Calculated properties

| Compound | Case | Theory | Remark | Result |
|---|---|---|---|---|
| amorphous HfO<sub>2</sub> with 6.7×10¹⁴ OH/cm² | reaction O-H* + HfCp(OMe)3 → O-Hf(OMe)3* + CpH (HfCp(OMe)3 = (cyclopentadienyl)trimethoxohafnium) at a full inhibitor layer of butanethiol (bound by BuSH + OH* → C4H9S* + H2O; 3.3 per nm²), less one molecule per cell,, cell footprint 1.19 nm², gas pressure set to 10 Pa | transition-state theory on ωB97M-V//r2SCAN+rVV10 | not checked against measurements; one patch of a glass that a learned potential made; with estimated vibrations | log10 of the net rate per site in s⁻¹, ignoring competing reactions (150 °C) -8.4; log10 of the net rate per site in s⁻¹, ignoring competing reactions (250 °C) -5.9; log10 of the net rate per site in s⁻¹, ignoring competing reactions (350 °C) -6.1 |
| bare Cu(111) | tricarbonyl(trimethylenemethane)ruthenium adsorbed on a full inhibitor layer of 1-hexene (bound by BuCHCH2 → C6H11* + ½ H2; 2.7 per nm²), less one molecule per cell,, 1.48 nm² cell, gas at 10 Pa | transition-state theory on rev-vdW-DF2//r2SCAN+rVV10 | not checked against measurements; the inhibitors move aside, over an unknown barrier; with estimated vibrations | log10 of the equilibrium fractional coverage by the intact molecule, ignoring reactions (250 °C) -9.5 |
| Ru (0001), bare | reaction Ru(tmm)(CO)3 → Ru(tmm)(CO)2* + CO* (Ru(tmm)(CO)3 = tricarbonyl(trimethylenemethane)ruthenium) at a full inhibitor layer of diethyl disulfide (bound by Et2S2 → 2 C2H5S*; 2.5 per nm²), in-plane cell area 1.57 nm² | r2SCAN+rVV10 | not checked against measurements; the inhibitors move aside, over an unknown barrier | reaction energy (from the separated reactants to the adsorbed products) -1.06 eV |
| amorphous SiO2 with 4.1 OH per nm² | tricarbonyl(trimethylenemethane)ruthenium adsorbed on a full inhibitor layer of octylphosphonic acid (bound by OctPO3H2 + OH* → PC8H18O3* + H2O; 4.1 per nm²), 1.45 nm² cell, gas at 10 Pa | transition-state theory on HSE06-D3(BJ)//r2SCAN+rVV10 | not checked against measurements; one patch of a glass that a learned potential made; the slab has a lower form; with estimated vibrations | log10 of the equilibrium fractional coverage by the intact molecule, ignoring reactions (250 °C) -9.2 |
| OH-terminated a-WO<sub>3</sub> (4.1 OH/nm²) as a model for tungsten native oxide | reaction O-H* + HfCl4 → O-HfCl3* + HCl at a full inhibitor layer of 3-hexyne (bound by hexyne + H* → C6H11*; 2.7 per nm²), less one molecule per cell,, in-plane cell area 1.46 nm² | HSE06-D3(BJ)//r2SCAN+rVV10 | not checked against measurements; one patch of a glass that a learned potential made | transition-state energy (relative to the separated reactants) -0.33 eV; activation barrier (from the adsorbed state) 0.60 eV; shift of the transition-state energy by the inhibitor (inhibited less uninhibited surface, each at its best site) 0.53 eV; reaction energy (from the separated reactants to the separated products) -0.09 eV |
| amorphous Si<sub>3</sub>N<sub>4</sub> film surface with NH<sub>2</sub> and NH site densities of 4.3 and 4.3 nm⁻², respectively | reaction [C8H17O3P]H* + HfCl4 → [C8H17O3P]HfCl3* + HCl at a full inhibitor layer of octylphosphonic acid (bound by OctPO3H2 + NH2* → PC8H18O3* + NH3; 4.3 per nm²), cell footprint 1.16 nm², gas pressure set to 10 Pa | transition-state theory on ωB97M-V//r2SCAN+rVV10 | not checked against measurements; from a constrained structure, not a true saddle; its edge-sharing tetrahedra may be unusually reactive; one patch of a glass that a learned potential made; the slab has a lower form; the top may be a constrained point on the way into the layer; with estimated vibrations | Arrhenius activation energy of the reaction from the adsorbed state (250 °C) 1.19 eV; log10 of the rate constant of the reaction from the adsorbed state in s⁻¹ (250 °C) -0.3; log10 of the reaction probability per collision (250 °C) -12.6 |
| clean TiN(100) | reaction MoO2(acac)2 → C10H13MoO6* + H* (by C-H scission, on the surface's metal atoms; MoO2(acac)2 = bis(acetylacetonato)dioxomolybdenum), in-plane cell area 1.78 nm² | r2SCAN+rVV10 | this method missed its lab check on barriers; crowded by its periodic images; the adsorbed molecule has a nearly broken bond | activation barrier (from the adsorbed state) 1.20 eV |
| non-crystalline RuO<sub>2</sub> skin on Ru(0001) carrying 3.8 OH groups per nm² (native oxide of ruthenium, modelled) | reaction HfCp(OMe)3 → Hf(C5H5)(OMe)2* + OMe* (HfCp(OMe)3 = (cyclopentadienyl)trimethoxohafnium), in-plane cell area 1.57 nm² | r2SCAN+rVV10 | this method missed its lab check on barriers; includes a change of the surface's moments; includes a rearrangement of the surface; one patch of a glass that a learned potential made; the saddle may be that of another motion | activation barrier (from the adsorbed state) 1.67 eV |
| Pt (111), bare | reaction [C2H3O2]* + MoO2Cl2 → Cl* + [C2H3O2]MoO2Cl* at a full inhibitor layer of acetic acid (bound by AcOH → C2H3O2* + ½ H2; 7.2 per nm²), in-plane cell area 1.67 nm² | rev-vdW-DF2//r2SCAN+rVV10 | not checked against measurements | transition-state energy (relative to the separated reactants) 1.21 eV; activation barrier (from the adsorbed state) 1.73 eV |
| W (110), bare | bis(acetylacetonato)dioxomolybdenum adsorbed on a full inhibitor layer of butanethiol (bound by BuSH → C4H9S* + ½ H2; 6.1 per nm²), less one molecule per cell,, cell footprint 1.48 nm², gas pressure set to 10 Pa | transition-state theory on rev-vdW-DF2//r2SCAN+rVV10 | not checked against measurements; the reference layer relaxed to a lower form; with estimated vibrations | log10 of the equilibrium fractional coverage by the intact molecule, ignoring reactions (250 °C) -7.8 |
| bare Mo(110) | MoF6 adsorbed on a full inhibitor layer of pyridine (bound by pyridine → C5H4N* + ½ H2; 4.6 per nm²), less one molecule per cell,, 1.54 nm² cell, gas at 10 Pa | transition-state theory on r2SCAN+rVV10 | not checked against measurements; the inhibitors move aside, over an unknown barrier; with estimated vibrations | log10 of the equilibrium fractional coverage by the intact molecule, ignoring reactions (400 °C) 0.0 |
| (0001) surface of wurtzite CoO bearing 5.7 bridging OH groups per square nanometre, representing cobalt native oxide | reaction Ru(tmm)(CO)3 → C7H5O3Ru* + H* (by C-H scission, and then H2O leaves to the gas; Ru(tmm)(CO)3 = tricarbonyl(trimethylenemethane)ruthenium) at a full inhibitor layer of 3-hexyne (bound by hexyne + H* → C6H11*; 2.8 per nm²), less one molecule per cell,, cell footprint 1.40 nm², gas pressure set to 10 Pa | transition-state theory on rev-vdW-DF2//r2SCAN+rVV10 | not checked against measurements; from a constrained structure, not a true saddle; the highest top is that of the by-product's leaving; the true top may be higher; this method nearly closes the oxide's gap; with estimated vibrations | log10 of the net rate per site in s⁻¹, ignoring competing reactions (150 °C) -15.8; log10 of the net rate per site in s⁻¹, ignoring competing reactions (250 °C) -12.9; log10 of the net rate per site in s⁻¹, ignoring competing reactions (350 °C) -11.0 |
| Si<sub>0.5</sub>Ge<sub>0.5</sub>(100)-(2×1) with the dangling bond of each dimer atom saturated by one Cl | reaction Cl* + PH2(tBu) → PH(tBu)* + HCl (PH2(tBu) = (tert-butyl)phosphine), in-plane cell area 1.22 nm² | rev-vdW-DF2//r2SCAN+rVV10 | not checked against measurements; one random arrangement of the alloy | reaction energy (from the separated reactants to the separated products) 0.09 eV |
| Si(100)-2×1 fully covered by H–Si–Si–NH<sub>2</sub> dimers with the same orientation along the row | reaction Si-H* + MoO2Cl2 → Si-(MoO2Cl2·H)*, in-plane cell area 1.18 nm² | optB88-vdW//r2SCAN+rVV10 | r2SCAN+rVV10 missed its lab check on barriers; an approximate top, which may be no true saddle | activation barrier (from the adsorbed state) 0.90 eV; transition-state energy (relative to the separated reactants) -0.31 eV |
| Cu2O(100) with 5.6 bridging OH per nm² (a model of copper's native oxide), carrying the product of O-H* + MoO2(acac)2 → O-MoO2(acac)* + Hacac | reaction MoO2(acac)* + H2 → MoHO(OH)(acac)*, cell footprint 1.43 nm², gas pressure set to 10 Pa | transition-state theory on HSE06-D3(BJ)//r2SCAN+rVV10 | not checked against measurements; the precursor's own reaction is doubtful; with estimated vibrations | log10 of the rate constant of the reaction from the adsorbed state in s⁻¹ (250 °C) -2.7 |